DFT-HSE06 gives Na2HgSiTe4 [C2] a theoretical VBM–CBM gap of 1.99 eV.
r2SCAN+rVV10 predicts that the (110) face of sillenite-type GaBi12O20 has a work function φ of 5.24 eV.
HSE06 with spin-orbit coupling gives Sb2AsS2 [C2/m] a theoretical VBM–CBM gap of 0.59 eV.
r2SCAN+rVV10 gives a V_Ga^{×} center in alpha-GaTe (Ga-rich conditions) a formation energy of 1.90 eV.
DFT-r2SCAN predicts that the (0001) surface of Fe2Ir3 [R-3m] (remark: on (0001), next to Ir) has a ΔE‡_diss(H2O*, r²SCAN) of 0.99 eV, an energy barrier for dissociating gaseous H2O on the surface (r²SCAN) of 0.73 eV, an adsorption energy ΔE_ads of H2O dissociated into neighboring fragments, calculated with r2SCAN of 0.31 eV and a H2O dissociation TS energy (r2SCAN) of 0.726 eV.
r2SCANh predicts that Mo11WZn12O48 [C2] has a formation enthalpy of -1.98 eV/atom.
RPBE predicts that the (110) face of Co2Fe [P4/mmm] has a RPBE adsorption energy of H of -0.46 eV.
DFT-r2SCAN gives an O_i center in GaTi3C2 MAX phase a binding energy of an extra oxygen atom to the host lattice of 2.93 eV, a partial atomic volume of a single added O atom of 10.5 Å³ and a change in total magnetization of the cell upon insertion of one O atom of 0.00 Bohr magnetons.
r2SCAN+rVV10 gives SnHgCu2Te2Se2 [C2] a density ρ of 6.62 g/cm^3, an energy relative to competing phases of 24 meV per atom, a cohesive energy of 3.07 eV/atom and a total density of states (TDOS) at EF of 0.01 per eV per atom.
DFT-r2SCAN gives Ta4CaO11 [P6_322] a separation between the self-trapped electron level and the bottom of the conduction band of 0.85 eV and an electron self-trapping energy of 0.26 eV.
DFT-r2SCAN predicts that Y3Ir [Pnma] has an atomic volume of 27.2 A^3/atom.
DFT-r2SCAN predicts that InNi2Tb2 [Cmmm] has a K0 of 85 GPa.
DFT-r2SCAN predicts that Ni3O4 [Cmmm] has a magnetic moment per atom of 0.00 μB per atom.
DFT-r2SCAN gives BiGd3O3 [C2/m] a magnetic moment per atom of 0.00 μB per atom.
DFT-r2SCAN predicts that AuK3Si4 [Pmmn] has a density ρ of 3.04 g/cm^3, an energy relative to competing phases of -27 meV per atom and a cohesive energy of 3.29 eV/atom.
the study of doping limits (r2SCAN+rVV10, against HSE06's band edges) predicts that Bi2GeTe4 [R3m] has a depth of the n-type pinning level below the bottom of the conduction band of 0.604 eV and a lowest Fermi level attainable by p-type doping, referenced to the VBM of 0.06 eV.